MnFe7N2 in I4/mmm by MS-B86bl (remark: doubtful: the cell and its end members may not have kept one structure) → mixing energy relative to Mn$_{4}$N and Fe$_{4}$N in the Pm$\bar{3}$m structure -12.14 meV atom⁻¹
Fe3 Mn5 N2 in I4/mmm, no. 139 by GGA-PBEsol (remark: doubtful) → mixing energy relative to Mn$_{4}$N and Fe$_{4}$N in the Pm$\bar{3}$m structure 17.18 meV atom⁻¹, isotropic Poisson ratio (VRH) 0.246, longitudinal sound speed in the polycrystalline material 7.493 km/s, aggregate shear-wave velocity V$_{S}$ 4.352 km/s, Debye temperature Θ$_{D}$ from the average sound velocity 670.6 K